According to r2SCAN+rVV10, C4H4CuN4O6 in Pmna, No. 53 has a shear modulus of elasticity of 14.0 GPa, a tensile modulus of 36.1 GPa, a Poisson ratio of 0.29, a ρ_calc of 2.28 g/cm³, a bulk modulus of elasticity of 26.7 GPa and a universal anisotropy of 5.0.
At the r2SCAN level, CdLiFrO2 in C2/m, No. 12 shows an average QTAIM charge of Fr of 0.80 e, an average QTAIM charge of Li of 0.89 e, an average QTAIM charge of Cd of 1.07 e and an average QTAIM charge of O of -1.38 e.
According to r2SCAN, Sn2GaIn4 in R-3m, No. 166 has a plasma frequency ω_p of 6.89 eV, a r.m.s. Fermi speed of 10.7 ×10⁵ m/s, a resistivity–mean free path product (ρλ) of 11.6 ×10⁻¹⁶ Ω m², a min. plasma freq. of 6.41 eV, a max. plasma freq. of 7.76 eV and an electrical resistivity times electron mean free path (ρ·λ) for transport along the best axis of 9.53 ×10⁻¹⁶ Ω m².
At the r2SCAN level, SnUIn2O8 in Cmmm, No. 65 shows a volume of 13 Å³ per atom.
According to r2SCAN, SnNi2U2 in P4/mbm, No. 127 has a plasma frequency ω_p of 1.77 eV, a r.m.s. Fermi speed of 1.74 ×10⁵ m/s, a resistivity–mean free path product (ρλ) of 28.9 ×10⁻¹⁶ Ω m², a min. plasma freq. of 1.67 eV, a max. plasma freq. of 1.96 eV and an electrical resistivity times electron mean free path (ρ·λ) for transport along the best axis of 24.5 ×10⁻¹⁶ Ω m².
At the r2SCAN+rVV10 level, CsPd2Te3 in P-3m1 shows an effective hole mass parallel to the ab plane of 0.56 mₑ and a hole mass parallel to the c-axis of 1.1 mₑ.
According to r2SCAN, GaMg5 in Amm2, No. 38 has a free-carrier plasma energy without interband screening of 6.55 eV, a smallest principal value of unscreened ħω_p of 6.11 eV, a lowest volume plasmon energy E_p of 11.62 eV, a Q_LSP (−ε′/ε″) at 633 nm of 2.2, a solar absorptance of an opaque sample of 13 % and a visible light transmittance of a 10 nm film of 18 %.
According to r2SCAN, Hf2ScSb in Cmcm, No. 63 has a number of 3d electrons per scandium atom in filled states of 1.9, a normalized first moment of the occupied Sc 3d projected density of states about E_F of -1.70 eV, a number of 5d electrons per hafnium atom in filled states of 3.1, a normalized first moment of the occupied Hf 5d projected density of states about E_F of -1.80 eV, a number of 5s electrons per antimony atom in filled states of 1.5 and a normalized first moment of the occupied Sb 5s projected density of states about E_F of -10.21 eV.
At the r2SCAN+U shifted to the HSE06 gap level, CoSrF6 in C2/m, No. 12 shows an optical absorption edge at 1 μm⁻¹ (direct transitions only) of 3.79 eV, a computed energy difference ΔE (absorption onset minus band gap) of 0.13 eV, an optical absorption edge at 10 μm⁻¹ (direct transitions only) of 4.45 eV, a linear absorption coefficient (direct transitions, 589 nm) of 0.00 per μm and an ideal solar cell efficiency for a 0.5 μm thick absorber with direct absorption only of 0.3 %.
At the r2SCAN+U+rVV10 level, Mn(N2H5)2(SO4)2 in P-1 shows a magnitude of the S quadrupole coupling constant of 0.882 MHz and a highest pure quadrupole resonance frequency of sulfur of 0.478 MHz.
According to r2SCAN, Al2Au2Ca in P4/nmm, No. 129 has a K_0 of 90 GPa.
According to r2SCAN, AlY2La in P4/mmm, No. 123 has a net spin moment of 0.0 μB/atom.
At the r2SCAN level, GaNi6Zr in P4/mmm, No. 123 shows a number of 4p electrons per gallium atom in filled states of 2.6 and a normalized first moment of the occupied Ga 4p projected density of states about E_F of -4.33 eV.
At the r2SCAN+rVV10 level, C16H15ClN2OS in P-1, No. 2 shows an enthalpy of formation of -0.1 eV atom⁻¹.
According to r2SCAN+rVV10, C15H17FeI2N2O3 in P-1, No. 2 has a computed bandgap energy of 1.6 eV.
According to r2SCAN, CuIrLi2H6 in P-3m1, No. 164 has an enthalpy of formation of -0.3 eV atom⁻¹.